First-principles data

Compound  Symmetry  System  Functional  Mean density of states in a window of roughly ±0.4 eV centred on E_F [states/eV per atom]
indium copper oxide (InCuO)  No. 93  -  DFT-PBE  0.308
Ta2NbCN2  Imm2  +2% biaxial strain in the (001) plane, other dimensions held  vdW-DF-C09  0.246